First-principles data

According to HSE06, rhombohedral Ca$_{3}$SiO$_{5}$ in R3m has a computed min. direct gap of 4.88 eV and a computed SOC-corrected band gap of 4.87 eV. According to HSE06, LiLaF$_{4}$ in I4$_{1}$/a has a computed min. direct gap of 9.93 eV and a computed SOC-corrected band gap of 9.84 eV. According to r²SCAN+rVV10, Na$_{4}$CP$_{2}$O$_{7}$·2H$_{2}$O in P-4 has a computed min. direct gap of 2.55 eV. According to GW (G0W0 from r²SCAN), SnSbBS$_{4}$ in P2$_{1}$ has a computed min. direct gap of 2.77 eV, a Z factor at the valence band edge of 0.77, a quasiparticle residue at the bottom of the conduction band of 0.78, a computed SOC-corrected band gap of 2.59 eV and a computed direct band gap with SOC of 2.75 eV. According to HSE06, MgFeAs$_{2}$O$_{7}$ in P2$_{1}$/c has a computed min. direct gap of 2.66 eV. According to HSE06, C$_{10}$H$_{9}$ClN$_{2}$O in P-1 has a computed min. direct gap of 4.04 eV and a computed SOC-corrected band gap of 4.00 eV. At the HSE06 level, C$_{6}$H$_{8}$N$_{2}$O in P2$_{1}$/c shows a computed min. direct gap of 4.27 eV and a computed SOC-corrected band gap of 4.27 eV. At the HSE06 level, sarcopside Fe$_{3}$(PO$_{4}$)$_{2}$ in P2$_{1}$/c shows a computed min. direct gap of 3.93 eV.